Computed values

ordered Cd<sub>0.5</sub>Zn<sub>0.5</sub>Se [Cm], F replacing Se, site 2a at 0.44 0 0.79 by HSE -> (+/-) level relative to the valence band maximum 1.72 eV, (+/-) level's depth below the conduction band minimum 0.12 eV
wurtzite ZnO [P63mc], N on O's site next to a vacancy of Zn by PBE0 (remark: N_O–v_Zn can rearrange into a lower defect) -> (+/2-) level relative to the valence band maximum 2.20 eV
CaAl<sub>2</sub>O<sub>4</sub> (monocalcium aluminate) [P2<sub>1</sub>/m], native Ca interstitial by r2SCAN with HSE06 band edges (remark: further charges may be stable) -> (2+/+) level relative to the valence band maximum 5.23 eV, (2+/+) level's depth below the conduction band minimum 1.66 eV
Sr2CuWO6 [I4/m], (001) surface, ending in O over 2 Sr, from the bulk band edges by HSE -> E<sub>vac</sub> − E<sub>CBM</sub> 1.6 eV
Mn<sub>2</sub>Ca<sub>3</sub>O<sub>6</sub>(001) surface [I4/mmm], outermost layer O, subsurface Ca by r2SCAN+U -> outward displacement of the outermost O atoms relative to the slab centre 0.01 Å
Th<sub>2</sub>NaK<sub>3</sub>O<sub>6</sub> [C2/c], antisite Th on the Na sublattice by r2SCAN with HSE06 band edges -> emission FWHM at 300 K for hole capture in charge state +2 0.59 eV
chalcopyrite SnBeAs<sub>2</sub> [I-42d], antisite Sn on the Be sublattice by r2SCAN with HSE06 band edges (remark: further charges may be stable) -> (2+/+) level relative to the valence band maximum 1.23 eV, (2+/+) level's depth below the conduction band minimum 0.10 eV, (+/0) level relative to the valence band maximum 1.31 eV, (+/0) level's depth below the conduction band minimum 0.03 eV
tetragonal SmAg2Si2 [I4/mmm, no. 139], (101) facet, Sm termination above Ag and, on the other side, Ag termination above Si by r²SCAN -> average surface energy of the two slab faces 1.43 J/m², directionally averaged mean tensile surface stress f 0.6 N/m
ZnSn<sub>0.5</sub>Si<sub>0.5</sub>P<sub>2</sub> [I-42d], random-alloy phase by HSE -> computed bandgap 1.9 eV
InRhCa(100) surface [Pnma], outermost layer Ca, subsurface In by r²SCAN -> outward displacement of the outermost Ca atoms relative to the slab centre -0.19 Å
Cs<sub>3</sub>TiCl<sub>6</sub> (cesium hexachlorotitanate(III)) [C2/c], (100) face, outermost layer half a plane of TiCl<sub>2</sub>, subsurface Cl, from the bulk band edges by r2SCAN+U+rVV10 -> E<sub>vac</sub> − E<sub>CBM</sub> 3.2 eV
Ga<sub>4</sub>Sr<sub>3</sub>O<sub>9</sub>(010) surface [P-1], outermost layer Sr, subsurface O, from the bulk band edges by HSE -> E<sub>vac</sub> − E<sub>VBM</sub> 5.7 eV
ZnTe (zinc telluride) [F-43m], Ge interstitial migration, zinc-blende, neutral charge state by HSE (remark: The lowest form's or the saddle's largest moves, in the smaller cell and then in HSE06, add up to over 0.8 Å, so HSE06's value is less sure) -> 3D migration barrier 0.46 eV
NiAs-type nickel(II) telluride(0001) surface [P6<sub>3</sub>/mmc], outermost layer half a plane of Te, subsurface Ni by r²SCAN -> E<sub>vac</sub> − E<sub>F</sub> 4.8 eV
NbTl<sub>3</sub>Se<sub>4</sub>(110) surface [I-43m], outermost layer half a plane of Tl, subsurface Se, from the bulk band edges by r2SCAN+rVV10 -> E<sub>vac</sub> − E<sub>VBM</sub> 5.3 eV
diamond cubic silicon, complex formed by a substitutional Sn dopant and a substitutional C dopant by HSE -> binding energy E<sub>b</sub> (C<sub>Si</sub><sup>0</sup> + Sn<sub>Si</sub><sup>0</sup> ⇌ (C<sub>Si</sub>-Sn<sub>Si</sub>)<sup>0</sup>, energy released on pairing) 0.32 eV